DFT results

We ran r²SCAN on the (Al_Hf–V_O) defect complex in monoclinic HfO2 (net charge +1, at the O lattice position having 3 Hf atoms 2.04 to 2.14 Å away) (remark: such values missed their lab check) and found that its O 1s binding energy shift from the defect-free crystal in the initial-state approximation, for one atom 3.3 Å from the defect centre (lower value of 2 site types at this distance) is 0.23 eV, its initial-state O 1s core-level binding energy shift relative to the pristine crystal for an atom 3.3 Å from the defect center (higher value of 2 inequivalent site types at that distance) is 0.36 eV, its initial-state O 1s core-level binding energy shift relative to pristine bulk for an atom 3.6 Å from the defect center (3rd highest value among 3 inequivalent site types at that distance) is 0.15 eV, its oxygen 1s initial-state chemical shift in binding energy, referenced to the perfect lattice, for the atom with the 2nd highest value among 3 distinct kinds lying 3.6 Å from the centre of the defect is 0.36 eV, its initial-state O 1s ΔBE referenced to the defect-free host (1 atom, distance to defect center 3.6 Å, algebraic maximum over 3 nonequivalent sites at that distance) is 0.51 eV and its O 1s initial-state CLS (binding-energy scale, perfect-crystal reference) of one atom at a distance of 3.7 Å from the defect centre is 0.29 eV.
We ran r²SCAN on the (S_O–O_i) defect complex in α-quartz SiO2 (charge state -2) (remark: such values missed their lab check) and found that its O 1s ΔBE (initial state, defective minus perfect crystal, 2-atom average at 1.5 Å from the defect center) is -1.95 eV, its O 1s initial-state CLS (binding-energy scale, perfect-crystal reference) of one atom at a distance of 1.7 Å from the defect centre is -1.78 eV, its O 1s initial-state CLS (binding-energy scale, perfect-crystal reference) of one atom at a distance of 2.3 Å from the defect centre is -3.07 eV, its O 1s initial-state CLS (binding-energy scale, perfect-crystal reference) of one atom at a distance of 3.4 Å from the defect centre is -1.46 eV, its O 1s initial-state CLS (binding-energy scale, perfect-crystal reference) of one atom at a distance of 3.6 Å from the defect centre is -1.60 eV and its O 1s initial-state CLS (binding-energy scale, perfect-crystal reference) of one atom at a distance of 4.0 Å from the defect centre is -2.27 eV.
We ran r²SCAN on C on O's site next to N on O's site in α-Al2O3 in R-3c (charge +3) (remark: such values missed their lab check) and found that its O 1s initial-state CLS (binding-energy scale, perfect-crystal reference) of one atom at a distance of 3.3 Å from the defect centre is 1.40 eV and its O 1s initial-state CLS (binding-energy scale, perfect-crystal reference) of one atom at a distance of 3.8 Å from the defect centre is 1.45 eV.
When a vacancy of O in monoclinic ZrO2 in P21/c (charge +2, on the O site with 3 Zr at 2.05 to 2.16 Å) is calculated with r²SCAN (remark: such values missed their lab check), the initial-state O 1s core-level binding energy shift relative to the pristine crystal for an atom 3.0 Å from the defect center (higher value of 2 inequivalent site types at that distance) is 0.43 eV, the O 1s initial-state CLS (binding-energy scale, perfect-crystal reference) of one atom at a distance of 3.3 Å from the defect centre is 0.30 eV, the O 1s binding energy shift from the defect-free crystal in the initial-state approximation, for one atom 3.7 Å from the defect centre (lower value of 2 site types at this distance) is 0.30 eV, the initial-state O 1s core-level binding energy shift relative to the pristine crystal for an atom 3.7 Å from the defect center (higher value of 2 inequivalent site types at that distance) is 0.39 eV, the O 1s initial-state CLS (binding-energy scale, perfect-crystal reference) of one atom at a distance of 4.1 Å from the defect centre is 0.64 eV and the O 1s binding energy shift from the defect-free crystal in the initial-state approximation, for one atom 4.3 Å from the defect centre (lower value of 2 site types at this distance) is 0.53 eV.
When the (Al_Zr–V_O) defect complex in HfZrO4 in Pc (polar orthorhombic phase, alternating Hf/Zr (001) layers, charge state -1, O site coordinated by 2 Hf (2.12–2.24 Å) and 2 Zr (2.15–2.26 Å)) is calculated with r²SCAN (remark: such values missed their lab check), the O 1s initial-state CLS (binding-energy scale, perfect-crystal reference) of one atom at a distance of 1.7 Å from the defect centre is -0.56 eV, the O 1s initial-state CLS (binding-energy scale, perfect-crystal reference) of one atom at a distance of 1.8 Å from the defect centre is -0.40 eV, the O 1s initial-state CLS (binding-energy scale, perfect-crystal reference) of one atom at a distance of 2.0 Å from the defect centre is -0.42 eV, the O 1s initial-state CLS (binding-energy scale, perfect-crystal reference) of one atom at a distance of 2.8 Å from the defect centre is -0.26 eV, the O 1s binding energy shift from the defect-free crystal in the initial-state approximation, for one atom 2.9 Å from the defect centre (lower value of 2 site types at this distance) is -0.35 eV and the initial-state O 1s core-level binding energy shift relative to the pristine crystal for an atom 2.9 Å from the defect center (higher value of 2 inequivalent site types at that distance) is -0.09 eV.